crystal & symmetry & theory & HSE06 Fermi surface complexity factor for electrons & minimum eigenvalue of the electron effective mass tensor at the HSE06 level [m0] & maximum eigenvalue of the electron effective mass tensor at the HSE06 level [m0] & smallest HSE06-calculated vertical energy difference between the electron band and the next band near the CB edge [eV] & assured Fermi surface complexity factor for electrons from HSE06 & assured conduction-band density of states effective mass at the HSE06 level [m0] \\
\hline
trigonal Ti2SnO6 & P-31m & hybrid DFT (HSE06) & 2 & 0.75 & 1.02 & 1.14 & 2 & 1.29 \\
Sr2GaTaO6 & I4/m & hybrid DFT (HSE06) & 1 & 1.12 & 2.00 & 0.04 & 1 & 1.60 \\
monoclinic Zr4Sb2O11 & C2/c & hybrid DFT (HSE06) & 1 & 0.69 & 1.85 & 0.00 & 1 & 1.02 \\
Ruddlesden–Popper Ba3Sn2O7 & - & hybrid DFT (HSE06) & 1 & 0.32 & 0.59 & 1.88 & 1 & 0.38 \\
zircon scandium vanadate & - & hybrid DFT (HSE06) & 1 & 0.87 & 1.27 & 0.85 & 1 & 1.09 \\
trigonal BaSr2MgSi2O8 & P-3m1 & hybrid DFT (HSE06) & 1 & 0.39 & 0.49 & 0.60 & 1 & 0.41 \\
cubic PTO & - & hybrid DFT (HSE06) & 11.5 & 0.74 & 0.74 & 0.00 & 5.7 & 2.36 \\
orthorhombic Sr4In6O13 & Iba2 & hybrid DFT (HSE06) & 0.9 & 0.33 & 0.38 & 1.54 & 0.9 & 0.34 \\